Calculated properties

zinc-blende AlAs in F-43m, Si on Al's site next to Te on As's site, charge 0, C3v symmetry, local vibrational mode: the highest of 3, 2-fold degenerate, in a phonon gap
functional: RPBE at r2SCAN's lattice
remark: its lab check passed, but had no case like this
harmonic wavenumber (64-site cell, one k-point): 325 cm-1

electron-impact fragmentation of SeCl(NiPr2) gas into the cation Se(NiPr2)⁺ and the atomic anion Cl⁻
functional: CCSD(T)//ωB97X-D3(BJ)
remark: not checked against measurements
thermochemical threshold energy at 0 K: 6.17 eV

V_O with added H near the a-La2O3/a-SiO2 interface, 1.8 Å into the a-La2O3 from interface 1
functional: HSE06
remark: one site in one model; a lower electronic state wasn't relaxed; not checked against measurements
binding energy (positive if bound) relative to interstitial H 5.5 Å into the amorphous La2O3 (Fermi level at the CBM of amorphous La2O3): 0.17 eV

InP, Cd–N complex (Cd_In–N_P), charge -1, atom: Cd with 1 N at 2.30 Å and 3 P at 2.59 Å, part of the defect
functional: r2SCAN
Bader charge of Cd (ground state): 0.73 e

Ga2O3 (amorphous), Ga atom (bonded to 4 O; 3.45 Å from the defect) at an O vacancy holding two H (charge 0; as two H on metals; the missing O was bonded to 3 Ga; nearest metals Ga at 1.7 Å, Ga at 2.1 Å, Ga at 2.9 Å, Ga at 3.2 Å and Ga at 3.5 Å)
functional: r2SCAN
remark: not checked against measurements; a learned potential made the glass; with the core hole its sign may differ
initial-state Ga 1s binding-energy shift (relative to its element's mean in the defect-free film): -0.16 eV
initial-state Ga 1s binding-energy shift (relative to the same atom without the defect): -0.18 eV

dissociation of adsorbed Al(N(CH3)2)Cl into adsorbed Al(N(CH3)2) and adsorbed Cl on the Al-terminated Ni2Al3(10-11) surface
functional: rev-vdW-DF2
remark: this method missed its lab check
activation barrier from the adsorbed reactant: 0.45 eV

α-cristobalite SiO2(101) slab bearing 4.9 single silanols (≡Si-OH) per square nanometer of surface, band of the antisymmetric Si-C stretch of CH3 bonded to Si (mixed with the rock of CH3 bonded to Si; one mode per cell) at the reacting site before the step O-SiMe3* + InMe3 → O-InMe2* + SiMe4 (earlier: SiMe3(NMe2) binds at O-H and loses NMe2 as HNMe2), 1.6 nm² surface cell
functional: PBEsol
remark: not checked against measurements; less sure, as it couples to atoms that were held; rough, from few k-points
infrared intensity (per cell, summed over both in-plane directions): 5.9 km/mol

sapphire (Al2O3), La–Y complex (La_Al–Y_Al), charge +1, spin 1/2, about C1 symmetry, nucleus: O with 3 Al at 1.87 to 1.97 Å, 1 O at 2.12 Å and 1 Y at 2.51 Å, with the most spin
functional: HSE06
principal ¹⁷O hyperfine value (smallest in size): 16.1 MHz
principal ¹⁷O hyperfine value (middle in size): 16.2 MHz
principal ¹⁷O hyperfine value (largest in size): -218 MHz
core-polarization part of the isotropic ¹⁷O hyperfine coupling: 65.8 MHz

hexagonal La2O3 in P-3m1, Hf–Y complex (Hf_La–Y_La), charge 0, spin 1/2, about C1 symmetry, nucleus: Y with 5 O at 2.22 to 2.43 Å, part of the defect, 3.58 Å from the atom with the most spin
functional: PBEsol on HSE06 geometries
remark: the isotropic part lacks core polarization
isotropic ⁸⁹Y hyperfine coupling a: -1.03 MHz
axial ⁸⁹Y hyperfine coupling b (A∥ = a + 2b): -1.20 MHz

a regular Al-O bond near the interface of Al2O3 on Ge(001), 0.9 Å into the amorphous Al2O3 from interface 1, the upper (001) face of Ge against Al2O3, total charge 0, reaction: Al-O + H2O → Al-OH + H-O
functional: r2SCAN+rVV10
remark: one path at one site in one model; an end point may not be fully relaxed; the end is hardly a minimum; the path dips below its start; not checked against measurements
reaction energy (final less initial state): 0.55 eV

hydroxylated wurtzite ZnO(0001) (5.6 bridging OH/nm²), surface Zn atom (bonded to 4 O; 1.3 Å below the adsorbate-free surface's top heavy atom; one of 4 alike) beside intact adsorbed HfCp(NMe2)3, adsorbed at an areal density of 0.92/nm²
functional: r2SCAN ΔSCF on r2SCAN+rVV10 geometries
remark: its lab check passed, but had no case like this; the slab has an unscreened polarization field; partly dissociated, with a bond stretched by over 18%; the slab's own field lowers the top's lines by roughly 0.2 eV against the substrate's; its calibration, in a metal, may not carry over; a bond of the surface opens; less sure, as electrons probably drifted into a level that the hole pulls down
core-level Zn 2p3/2 binding energy (from the vacuum level of the adsorbate-free surface, calibrated to one measured line): 1024.56 eV

removal of one fluorine atom from an isolated MoF2Cl4 molecule to leave MoFCl4
functional: CCSD(T)//ωB97X-D3(BJ)
remark: not checked against measurements; some of this molecule's thresholds have a large triples correction
bond dissociation energy at 0 K: 2.91 eV

m-HfO2, In–Cu complex (In_Hf–Cu_i), charge +1, spin 1/2, about C1 symmetry, nucleus: O with 1 Cu at 1.90 Å, 2 Hf at 2.09 to 2.17 Å and 1 In at 2.25 Å, 1.9 Å from the atom with the most spin
functional: r2SCAN on HSE06 geometries
quadrupole coupling eQVzz/h of ¹⁷O: -3.38 MHz
net spin on the atom (in its Voronoi cell): 0.106 electrons

gaseous TaCl4(hfac), name: tetrachloro(hexafluoroacetylacetonato)tantalum
functional: ωB97M-V//ωB97X-D3(BJ)
remark: not checked against measurements
vertical ionization energy: 10.45 eV
adiabatic ionization energy: 9.83 eV
vertical electron affinity: 2.75 eV
adiabatic electron affinity: 3.37 eV
anion vertical detachment energy: 3.97 eV

H_i near the HfO2/GaAs(110) interface, 6.2 Å into the GaAs from interface 2, the lower (110) face of GaAs against HfO2, bonded to 1 As + 1 Ga at charge +1, bonded to 1 Ga at charge -1
functional: r2SCAN
remark: one site in one model; its depth differs with its charge; the same calculation in HSE06 missed its lab check
effective correlation energy U (charge 0): -0.78 eV

gas-phase dissociative electron attachment e⁻ + Nb(SiMe3)Cl4 → NbCl4 + SiMe3⁻
functional: PBE0-D3(BJ)//ωB97X-D3(BJ)
remark: not checked against measurements
thermochemical threshold energy at 0 K: 0.85 eV